Relaxed structures from a DFT study of an O vacancy near the interface of SiO2 on 4H-SiC(1-100)

They can include metastable forms and reference structures, such as a clean host or a free molecule. Learned potentials proposed many of the starting structures, and made any amorphous part.

A periodic cell (C80H4O68Si112, charge +2), relaxed in HSE06:
264
Lattice="12.3112 0 0 0 10.0772 0 -0.1149 0.7693 25.09" pbc="T T T"
Si 7.622 5.145 0.207
Si 4.523 5.266 0.185
C 7.749 7.051 0.197
C 1.485 7.175 0.232
C 4.598 7.179 0.158
H 3.031 10.025 0.174
Si 1.476 5.284 0.317
Si 10.742 5.138 0.357
C 10.731 7.031 0.352
Si 6.09 2.676 1.142
Si 3.023 2.774 1.14
C 9.15 4.533 1.138
C 6.069 4.563 1.056
Si 3.049 7.756 1.132
Si 6.157 7.759 1.06
Si 12.291 2.642 1.163
Si 9.182 2.687 1.234
C 12.295 4.53 1.172
C 3.029 4.669 1.188
Si 9.206 7.748 1.195
Si 12.272 7.754 1.173
C 3.039 9.624 1.197
C 6.164 9.642 1.161
C 9.188 9.644 1.183
C 12.231 9.632 1.195
Si 1.496 0.19 2.043
Si 4.588 0.196 2.023
C 1.522 2.082 2.036
C 4.548 2.093 2.01
Si 7.66 0.183 2.091
Si 10.72 0.18 2.098
C 7.628 2.078 2.068
C 10.74 2.074 2.074
Si 6.104 5.212 2.878
Si 9.175 5.209 2.92
Si 12.277 5.199 2.946
C 3.046 7.136 2.916
C 6.141 7.111 2.853
C 9.2 7.105 2.944
C 12.277 7.099 2.933
Si 3.039 5.249 2.95
Si 1.506 2.706 3.817
Si 4.566 2.708 3.799
Si 7.646 2.704 3.827
Si 10.737 2.703 3.833
C 1.504 4.596 3.841
C 4.579 4.599 3.806
C 7.638 4.592 3.802
C 10.722 4.59 3.816
Si 1.504 7.747 3.816
Si 7.657 7.734 3.806
Si 10.741 7.731 3.829
Si 4.596 7.751 3.778
C 1.494 9.634 3.82
C 4.59 9.639 3.802
C 7.662 9.622 3.845
C 10.73 9.62 3.852
Si 3.042 0.186 4.692
Si 6.117 0.189 4.701
Si 9.197 0.184 4.726
Si 12.274 0.187 4.715
C 3.038 2.082 4.699
C 6.106 2.081 4.69
C 9.194 2.081 4.714
C 12.275 2.083 4.71
Si 1.497 5.231 5.611
Si 4.58 5.231 5.578
Si 7.651 5.23 5.581
Si 10.73 5.229 5.591
C 1.502 7.125 5.6
C 4.589 7.127 5.566
C 7.66 7.121 5.584
C 10.739 7.119 5.603
Si 3.035 2.712 6.465
Si 6.116 2.711 6.452
Si 9.201 2.712 6.483
Si 12.269 2.714 6.477
C 3.044 4.602 6.493
C 6.112 4.598 6.462
C 9.196 4.601 6.479
C 12.26 4.603 6.495
Si 3.049 7.748 6.467
Si 12.272 7.749 6.489
Si 6.124 7.751 6.458
Si 9.2 7.75 6.476
C 3.04 9.637 6.473
C 6.122 9.638 6.475
C 9.205 9.638 6.498
C 12.273 9.637 6.492
C 4.581 2.087 7.325
C 7.655 2.089 7.348
Si 4.58 10.27 7.343
C 1.489 2.089 7.355
C 10.742 2.098 7.393
Si 1.5 10.272 7.361
Si 7.661 10.274 7.354
Si 10.743 10.277 7.38
Si 6.112 5.236 8.223
C 6.132 7.127 8.233
Si 3.044 5.234 8.273
Si 9.2 5.24 8.252
Si 12.253 5.238 8.271
C 3.049 7.128 8.258
C 9.203 7.133 8.258
C 12.265 7.13 8.279
Si 1.481 2.712 9.116
Si 4.585 2.718 9.071
Si 7.655 2.722 9.106
C 1.479 4.602 9.149
C 7.646 4.609 9.095
Si 4.607 7.746 9.116
Si 1.504 7.757 9.136
Si 7.664 7.763 9.122
C 1.496 9.643 9.145
C 4.588 9.63 9.118
C 7.669 9.648 9.133
Si 10.746 2.728 9.173
C 4.601 4.606 9.167
C 10.719 4.62 9.208
Si 10.724 7.763 9.161
C 10.75 9.653 9.165
C 3.045 2.062 9.911
C 6.104 2.09 9.958
C 9.185 2.096 10.011
Si 3.051 10.244 9.995
Si 6.121 10.284 9.976
Si 9.206 10.292 10.015
C -0.019 2.117 10.105
Si -0.025 10.29 10.059
Si 7.639 5.252 10.832
Si 1.472 5.255 10.908
C 1.507 7.144 10.923
C 4.643 7.13 10.906
C 7.666 7.153 10.914
Si 4.635 5.237 10.968
Si 10.708 5.275 11.004
C 10.704 7.169 10.978
Si 3.03 2.719 11.601
Si 6.061 2.701 11.703
C 3.023 4.606 11.74
Si 9.201 2.712 11.769
C 9.112 4.589 11.777
Si 3.095 7.717 11.757
Si -0.037 7.784 11.788
Si 6.145 7.822 11.764
Si 9.166 7.836 11.82
C 3.066 9.59 11.791
C 6.133 9.697 11.758
C 9.209 9.713 11.817
Si -0.013 2.777 11.914
C 6.202 4.577 11.873
C 12.251 4.674 11.938
C -0.019 9.649 11.86
C 4.513 2.117 12.589
C 7.599 2.15 12.638
Si 4.581 10.304 12.638
Si 7.647 10.367 12.636
C 1.615 2.08 12.662
C 10.727 2.112 12.691
Si 1.562 10.254 12.672
Si 10.76 10.323 12.716
O 8.709 4.947 13.146
O 3.265 6.948 13.216
O 12.224 7.14 13.305
Si 2.977 5.36 13.432
O 6.321 7.492 13.413
Si 7.168 4.462 13.52
O 8.941 7.567 13.469
Si 0.079 5.55 13.608
H 10.653 2.479 13.721
O 2.133 2.547 13.949
O 7.323 2.851 13.89
H 4.626 9.856 14.049
Si 3.771 2.82 14.114
O 1.553 5.272 14.196
Si 7.598 8.094 14.195
O 7.617 9.737 14.184
O 1.684 9.765 14.224
O 4.007 4.451 14.322
O 10.81 9.86 14.304
O 6.784 5.127 14.946
O 11.399 5.206 14.877
O 4.25 2.173 15.499
O 2.796 7.789 15.71
Si 1.768 9.048 15.653
Si 11.241 9.525 15.8
O 7.562 7.92 15.853
O 0.224 8.58 15.981
Si 11.419 4.762 16.41
Si 6.114 5.23 16.399
O 5.101 6.468 16.448
O 9.879 8.905 16.527
O 10.986 3.211 16.553
O 11.532 0.738 16.688
Si 8.335 8.977 16.741
Si 3.974 7.571 16.807
O 2.298 10.123 16.761
Si 4.256 2.886 16.942
O 5.575 3.842 17.024
O 4.642 9.052 17.079
O 3.03 3.918 17.161
O 0.497 5.005 17.201
O 10.115 5.471 17.228
O 7.447 5.525 17.389
Si 11.739 2.092 17.47
O 0.968 2.495 17.66
Si 3.609 10.17 17.728
O 4.221 1.59 17.926
Si 1.594 3.976 17.878
Si 8.794 4.896 17.861
O 7.657 9.782 17.908
O 3.22 7.123 18.163
O 11.078 2.087 18.928
O 8.772 3.85 19.004
O 3.222 9.585 19.189
O 1.819 4.31 19.425
Si 3.272 7.991 19.536
O 9.508 9.588 19.552
Si 7.957 10.064 19.575
O 7.81 1.585 19.973
O 4.716 7.643 20.159
Si 8.516 3.011 20.449
O 1.979 7.594 20.377
O 11.594 8.017 20.356
O 6.94 9.094 20.368
Si 11.319 2.064 20.535
Si 10.613 9.261 20.725
Si 1.211 4.283 20.928
O 0.212 3.003 21.019
O 11.505 10.595 20.954
O 9.924 2.655 21.113
O 0.378 5.67 21.1
Si 0.566 7.282 21.085
Si 6.005 7.91 21.079
O 6.847 6.53 21.225
O 7.831 4.129 21.397
O 9.595 8.965 21.928
O 2.438 4.092 21.978
Si 7.784 5.592 22.183
O 9.19 6.426 22.292
O 5.45 8.281 22.521
O 0.614 7.9 22.554
Si 9.325 7.873 23.071
O 2.927 8.958 23.108
Si 2.748 4.488 23.525
Si 1.398 8.787 23.646
Si 4.459 8.909 23.625
O 7.333 5.409 23.724
O 0.746 10.291 23.676
O 4.993 10.456 23.718
O 4.096 5.4 23.763
O 7.65 0.893 23.86
O 10.488 0.865 23.891
O 1.463 5.411 23.907
O 7.95 8.196 23.896
H 10.664 5.494 24.032
O 10.605 8.099 24.029
Si 11.976 1.031 24.575
Si 6.172 1.099 24.561
Si 9.069 1.202 24.616
O 2.856 3.243 24.587
O -0.098 2.647 24.771
O 5.951 2.706 24.751
O 9.077 2.822 24.82

A periodic cell (C80H4O68Si112, charge +2), relaxed in HSE06:
264
Lattice="12.3112 0 0 0 10.0772 0 -0.1149 0.7693 25.09" pbc="T T T"
Si 7.63 5.138 0.213
Si 4.531 5.258 0.191
C 7.76 7.044 0.21
C 1.492 7.163 0.239
C 4.605 7.172 0.171
H 3.038 10.015 0.183
Si 1.484 5.272 0.322
Si 10.75 5.128 0.368
C 10.742 7.021 0.366
Si 3.032 2.765 1.143
C 9.157 4.523 1.147
C 6.077 4.556 1.063
Si 3.056 7.746 1.142
Si 6.166 7.751 1.069
Si 12.299 2.631 1.17
Si 6.099 2.669 1.151
Si 9.19 2.678 1.243
C 12.304 4.519 1.181
C 3.037 4.659 1.193
Si 9.215 7.739 1.207
Si 12.282 7.743 1.186
C 3.046 9.614 1.206
C 6.172 9.635 1.171
C 9.196 9.635 1.192
C 12.24 9.62 1.205
Si 4.595 0.187 2.031
C 1.532 2.072 2.043
C 4.555 2.084 2.017
Si 1.504 0.18 2.052
Si 7.668 0.174 2.101
Si 10.728 0.171 2.107
C 7.637 2.07 2.078
C 10.748 2.064 2.083
Si 6.112 5.203 2.886
Si 9.183 5.199 2.929
C 3.054 7.125 2.926
C 6.15 7.102 2.863
C 12.287 7.088 2.945
Si 3.046 5.239 2.957
Si 12.286 5.188 2.955
C 9.21 7.095 2.955
Si 1.515 2.696 3.824
Si 4.573 2.699 3.805
Si 7.654 2.695 3.836
Si 10.745 2.693 3.841
C 1.513 4.586 3.849
C 4.586 4.589 3.813
C 7.646 4.583 3.811
C 10.731 4.58 3.824
Si 1.514 7.737 3.826
Si 4.604 7.742 3.787
Si 7.665 7.725 3.816
Si 10.751 7.722 3.839
C 1.503 9.624 3.829
C 4.597 9.629 3.811
C 7.67 9.613 3.855
C 10.739 9.61 3.861
Si 3.05 0.176 4.7
Si 6.125 0.179 4.709
Si 9.206 0.174 4.735
Si 12.283 0.177 4.724
C 3.046 2.072 4.707
C 6.113 2.072 4.697
C 9.203 2.071 4.723
C 12.284 2.074 4.718
Si 1.506 5.221 5.619
Si 4.587 5.222 5.586
Si 7.659 5.22 5.589
Si 10.738 5.22 5.599
C 1.511 7.115 5.611
C 4.596 7.117 5.576
C 7.668 7.112 5.595
C 10.748 7.11 5.613
Si 3.042 2.702 6.473
Si 6.122 2.701 6.459
Si 9.21 2.703 6.491
Si 12.278 2.704 6.485
C 3.051 4.593 6.503
C 6.118 4.588 6.47
C 9.205 4.592 6.487
C 12.269 4.593 6.504
Si -0.03 7.74 6.499
Si 3.057 7.739 6.478
Si 6.131 7.742 6.468
Si 9.208 7.74 6.485
C -0.029 9.627 6.501
C 3.048 9.627 6.482
C 6.129 9.628 6.483
C 9.213 9.629 6.506
C 4.588 2.077 7.334
C 1.497 2.08 7.365
C 7.662 2.079 7.353
C 10.751 2.088 7.401
Si 1.509 10.262 7.369
Si 4.588 10.259 7.351
Si 7.669 10.264 7.36
Si 10.752 10.267 7.388
Si 6.118 5.226 8.23
C 6.138 7.117 8.244
Si 3.051 5.225 8.283
Si 9.209 5.23 8.259
Si 12.261 5.228 8.28
C -0.037 7.12 8.29
C 3.057 7.118 8.272
C 9.211 7.123 8.268
Si 1.489 2.703 9.127
Si 4.591 2.708 9.079
Si 7.661 2.712 9.111
C 7.654 4.599 9.098
Si 1.512 7.747 9.148
Si 4.614 7.736 9.131
Si 7.671 7.753 9.131
C 4.596 9.62 9.127
C 7.676 9.637 9.138
Si 10.754 2.719 9.181
C 1.485 4.593 9.162
C 4.606 4.597 9.176
C 10.728 4.61 9.218
Si 10.734 7.754 9.17
C 1.506 9.633 9.154
C 10.759 9.643 9.173
C 3.052 2.054 9.924
C 6.111 2.078 9.962
C 9.193 2.086 10.015
Si 3.06 10.235 10.005
Si 6.129 10.273 9.982
Si 9.212 10.282 10.016
C -0.011 2.109 10.116
Si -0.014 10.28 10.065
Si 7.645 5.241 10.833
Si 1.478 5.246 10.922
C 1.514 7.135 10.939
C 4.651 7.12 10.925
C 7.673 7.142 10.924
Si 4.641 5.227 10.976
Si 10.713 5.266 11.013
C 10.715 7.159 10.989
Si 3.038 2.71 11.615
Si 6.068 2.688 11.705
Si 9.207 2.704 11.771
C 3.027 4.598 11.754
C 9.117 4.58 11.78
Si 3.103 7.707 11.776
Si -0.03 7.775 11.803
Si 6.157 7.814 11.783
Si 9.175 7.825 11.826
C 3.076 9.58 11.801
C 6.141 9.689 11.764
C 9.214 9.702 11.814
Si -0.004 2.766 11.926
C 6.208 4.562 11.864
C -0.006 9.639 11.866
C 12.251 4.665 11.96
C 4.522 2.111 12.602
C 7.608 2.14 12.639
Si 4.591 10.297 12.648
Si 7.655 10.357 12.641
C 1.624 2.069 12.676
C 10.733 2.1 12.692
Si 1.575 10.244 12.683
Si 10.765 10.312 12.701
O 8.709 4.94 13.148
O 3.261 6.943 13.241
O 12.226 7.134 13.328
Si 2.976 5.351 13.447
O 6.345 7.5 13.433
Si 7.162 4.452 13.506
O 8.963 7.558 13.476
Si 0.081 5.545 13.627
H 10.651 2.46 13.725
O 7.33 2.844 13.889
O 2.144 2.529 13.965
Si 3.783 2.811 14.133
H 4.636 9.848 14.058
O 1.551 5.263 14.217
Si 7.631 8.093 14.214
O 7.636 9.733 14.188
O 1.714 9.751 14.234
O 3.996 4.442 14.339
O 10.818 9.818 14.274
O 6.695 5.135 14.88
O 11.41 5.221 14.937
O 4.28 2.177 15.518
Si 1.825 9.151 15.713
O 2.821 7.851 15.804
Si 11.201 9.719 15.81
O 7.641 7.915 15.875
O 0.243 8.909 16.146
O 11.165 1.134 16.445
Si 6.239 5.188 16.415
Si 11.399 5.126 16.526
O 5.252 6.484 16.55
O 9.921 9.01 16.584
Si 4.066 7.568 16.848
Si 8.376 8.972 16.794
O 2.414 10.247 16.759
Si 4.27 2.895 16.961
O 10.525 3.654 16.963
O 5.555 3.875 17.06
O 4.718 9.06 17.117
O 2.973 3.853 17.151
O 0.526 5.193 17.23
O 7.728 5.184 17.174
O 0.68 2.706 17.425
O 10.208 5.913 17.357
Si 11.458 2.286 17.489
Si 9.148 4.715 17.726
Si 1.537 4.029 17.831
Si 3.7 10.196 17.756
O 7.666 9.772 17.944
O 4.303 1.615 17.968
O 3.301 7.104 18.195
O 11.048 2.023 18.988
O 8.959 3.934 19.084
O 3.252 9.589 19.189
O 1.762 4.216 19.399
Si 3.312 7.997 19.553
O 9.529 9.615 19.577
Si 7.978 10.102 19.6
O 7.851 1.636 19.942
O 4.749 7.68 20.198
Si 8.569 3.062 20.444
O 2.002 7.6 20.369
O 11.616 8.016 20.356
O 6.962 9.148 20.416
Si 11.309 2.04 20.609
Si 10.628 9.249 20.742
Si 1.208 4.263 20.928
O 11.53 10.573 21.002
O 0.203 2.991 21.053
O 0.405 5.667 21.073
Si 0.589 7.281 21.078
Si 6.044 7.943 21.112
O 9.923 2.625 21.192
O 6.886 6.566 21.246
O 7.844 4.142 21.408
O 9.61 8.946 21.94
O 2.444 4.088 21.97
Si 7.805 5.598 22.19
O 9.222 6.412 22.324
O 0.635 7.882 22.554
O 5.479 8.29 22.558
Si 9.348 7.861 23.089
O 2.937 8.948 23.118
Si 2.754 4.48 23.523
Si 4.467 8.908 23.644
O 7.34 5.413 23.73
Si 1.407 8.773 23.653
O 0.752 10.277 23.684
O 4.988 10.461 23.737
O 4.1 5.395 23.766
O 7.655 0.883 23.871
O 10.495 0.853 23.902
O 1.467 5.399 23.91
O 7.976 8.193 23.915
H 10.676 5.484 24.044
O 10.63 8.094 24.044
Si 11.983 1.017 24.585
Si 6.178 1.095 24.572
Si 9.075 1.192 24.624
O 2.864 3.236 24.587
O -0.089 2.633 24.779
O 5.961 2.701 24.761
O 9.085 2.812 24.829

A periodic cell (C80H4O68Si112, charge +1, net moment 1 μB), relaxed in HSE06:
264
Lattice="12.3112 0 0 0 10.0772 0 -0.1149 0.7693 25.09" pbc="T T T"
Si 7.621 5.145 0.197
Si 4.52 5.267 0.181
C 7.75 7.054 0.195
C 1.482 7.174 0.233
C 4.596 7.18 0.16
H 3.029 10.024 0.173
Si 1.474 5.284 0.316
Si 10.739 5.138 0.357
C 10.73 7.03 0.354
Si 6.088 2.679 1.14
Si 3.021 2.776 1.134
C 9.147 4.533 1.139
C 6.067 4.565 1.054
Si 3.047 7.756 1.13
Si 6.156 7.759 1.056
Si 12.289 2.642 1.162
Si 9.18 2.688 1.234
C 12.293 4.53 1.174
C 3.027 4.67 1.188
Si 9.204 7.748 1.194
Si 12.27 7.753 1.174
C 3.037 9.624 1.196
C 6.161 9.643 1.162
C 9.186 9.645 1.183
C 12.229 9.632 1.195
Si 1.493 0.19 2.041
Si 4.586 0.197 2.022
C 1.521 2.082 2.035
C 4.545 2.095 2.008
Si 7.658 0.184 2.09
Si 10.717 0.181 2.096
C 7.626 2.079 2.068
C 10.738 2.075 2.074
Si 3.037 5.249 2.949
Si 6.102 5.212 2.875
Si 9.173 5.209 2.918
Si 12.275 5.199 2.946
C 3.044 7.136 2.916
C 6.14 7.112 2.852
C 9.199 7.105 2.944
C 12.275 7.099 2.934
Si 1.505 2.707 3.815
Si 4.563 2.709 3.796
Si 7.644 2.705 3.826
Si 10.735 2.703 3.833
C 1.503 4.596 3.84
C 4.577 4.6 3.804
C 7.636 4.593 3.801
C 10.72 4.59 3.815
Si 1.503 7.747 3.816
Si 7.655 7.734 3.805
Si 10.739 7.731 3.829
Si 4.595 7.751 3.777
C 1.492 9.634 3.818
C 4.587 9.639 3.801
C 7.66 9.623 3.844
C 10.729 9.62 3.851
Si 3.039 0.186 4.691
Si 6.115 0.189 4.7
Si 9.196 0.184 4.726
Si 12.273 0.187 4.715
C 3.036 2.082 4.697
C 6.104 2.082 4.688
C 9.192 2.081 4.713
C 12.274 2.084 4.708
Si 1.496 5.231 5.611
Si 4.578 5.231 5.578
Si 7.649 5.23 5.58
Si 10.727 5.229 5.591
C 1.5 7.125 5.599
C 4.587 7.127 5.565
C 7.658 7.122 5.583
C 10.737 7.119 5.602
Si 3.032 2.712 6.464
Si 6.114 2.711 6.451
Si 9.2 2.712 6.484
Si 12.267 2.714 6.477
C 3.042 4.603 6.492
C 6.11 4.598 6.461
C 9.194 4.601 6.478
C 12.258 4.603 6.494
Si 3.046 7.748 6.468
Si 9.198 7.75 6.476
Si 12.27 7.749 6.49
Si 6.122 7.752 6.458
C 3.037 9.637 6.471
C 6.12 9.639 6.472
C 9.203 9.638 6.496
C 12.271 9.637 6.49
C 4.578 2.087 7.322
C 7.653 2.089 7.346
Si 4.578 10.27 7.341
C 1.487 2.089 7.353
C 10.741 2.097 7.391
Si 1.497 10.272 7.362
Si 7.66 10.274 7.355
Si 10.742 10.276 7.381
Si 6.111 5.235 8.224
C 6.131 7.128 8.23
Si 3.042 5.234 8.274
Si 9.198 5.239 8.254
Si 12.251 5.237 8.272
C 3.047 7.128 8.256
C 9.201 7.132 8.256
C 12.263 7.129 8.277
Si 1.478 2.712 9.118
Si 4.582 2.719 9.071
Si 7.653 2.723 9.108
C 1.476 4.602 9.146
C 7.644 4.609 9.094
Si 4.605 7.746 9.116
Si 1.501 7.756 9.137
Si 7.663 7.762 9.123
C 1.493 9.643 9.144
C 4.585 9.63 9.111
C 7.669 9.648 9.129
Si 10.744 2.727 9.175
C 4.599 4.607 9.164
C 10.717 4.619 9.207
Si 10.722 7.762 9.164
C 10.749 9.652 9.163
C 3.043 2.062 9.908
C 6.101 2.091 9.954
C 9.185 2.096 10.009
Si 3.049 10.244 9.994
Si 6.117 10.286 9.971
Si 9.207 10.292 10.017
C -0.021 2.115 10.105
Si -0.029 10.288 10.065
Si 7.635 5.25 10.838
Si 1.468 5.252 10.91
C 1.504 7.143 10.919
C 4.642 7.129 10.901
C 7.665 7.152 10.91
Si 4.636 5.236 10.971
Si 10.707 5.272 11.009
C 10.702 7.167 10.976
Si 3.029 2.719 11.603
Si 6.06 2.706 11.703
C 3.021 4.606 11.734
C 6.128 9.697 11.742
Si 9.201 2.71 11.772
C 9.109 4.587 11.776
Si 3.094 7.716 11.754
Si -0.04 7.779 11.792
Si 6.145 7.823 11.765
Si 9.163 7.836 11.822
C 3.065 9.589 11.784
C 9.21 9.713 11.813
Si -0.016 2.775 11.92
C 6.2 4.579 11.874
C 12.249 4.671 11.936
C -0.022 9.645 11.865
C 4.512 2.117 12.583
C 7.597 2.149 12.627
Si 4.581 10.305 12.632
Si 7.641 10.366 12.624
C 1.615 2.076 12.66
C 10.725 2.107 12.696
Si 1.563 10.249 12.675
Si 10.757 10.318 12.736
O 8.704 4.947 13.14
O 3.265 6.948 13.207
O 12.221 7.131 13.301
Si 2.974 5.36 13.431
O 6.323 7.496 13.405
Si 7.168 4.463 13.546
O 8.937 7.57 13.464
Si 0.066 5.539 13.625
H 10.652 2.483 13.725
O 2.136 2.541 13.944
O 7.318 2.844 13.878
H 4.627 9.852 14.039
Si 3.776 2.82 14.117
O 1.553 5.271 14.186
Si 7.597 8.103 14.198
O 7.601 9.739 14.153
O 1.7 9.752 14.217
O 4.007 4.448 14.303
O 10.809 9.846 14.321
O 11.389 5.181 14.864
O 6.773 5.126 14.952
O 4.263 2.177 15.494
O 2.814 7.777 15.704
Si 1.782 9.029 15.65
O 7.563 7.926 15.842
Si 11.247 9.486 15.82
O 0.241 8.548 15.957
Si 11.352 4.728 16.414
O 5.102 6.45 16.435
O 11.046 3.139 16.463
Si 6.183 5.241 16.456
O 9.906 8.83 16.547
O 11.549 0.672 16.734
O 2.308 10.11 16.749
Si 3.997 7.555 16.802
Si 8.371 8.862 16.826
Si 4.272 2.899 16.941
O 5.58 3.848 17.032
O 3.023 3.907 17.145
O 4.652 9.047 17.071
O 0.472 4.96 17.176
O 10.104 5.423 17.197
Si 11.749 2.071 17.449
O 7.438 5.597 17.421
O 0.986 2.454 17.667
Si 3.622 10.171 17.714
O 4.228 1.59 17.912
Si 1.576 3.954 17.85
O 7.667 9.71 17.943
Si 8.825 5.301 18.208
O 3.233 7.128 18.164
O 11.089 2.093 18.908
O 8.721 3.859 18.963
O 3.235 9.593 19.18
O 1.813 4.303 19.402
Si 3.288 8.001 19.529
O 9.519 9.609 19.566
Si 7.963 10.074 19.592
O 7.803 1.585 19.971
O 4.726 7.659 20.167
Si 8.514 3.056 20.369
O 1.999 7.614 20.385
O 11.618 8.048 20.356
O 6.956 9.105 20.409
Si 11.301 2.087 20.513
Si 10.627 9.284 20.725
Si 1.205 4.287 20.899
O 0.198 3.02 21.017
O 11.507 10.622 20.964
O 9.907 2.668 21.084
O 0.393 5.685 21.086
Si 0.579 7.295 21.072
Si 6.019 7.916 21.085
O 6.842 6.533 21.252
O 7.832 4.121 21.412
O 9.619 8.968 21.938
O 2.429 4.098 21.967
Si 7.791 5.577 22.172
O 9.194 6.423 22.312
O 5.45 8.283 22.532
O 0.621 7.891 22.557
Si 9.331 7.872 23.066
O 2.924 8.964 23.118
Si 2.738 4.489 23.51
Si 1.394 8.784 23.643
Si 4.458 8.91 23.624
O 7.337 5.407 23.725
O 0.744 10.29 23.68
O 4.984 10.461 23.725
O 4.086 5.402 23.762
O 7.645 0.893 23.865
O 10.485 0.864 23.896
O 1.456 5.409 23.91
O 7.961 8.209 23.903
H 10.666 5.49 24.035
O 10.61 8.097 24.035
Si 11.973 1.03 24.572
Si 6.168 1.101 24.56
Si 9.065 1.202 24.612
O 2.852 3.247 24.582
O -0.1 2.646 24.773
O 5.947 2.707 24.753
O 9.075 2.821 24.822
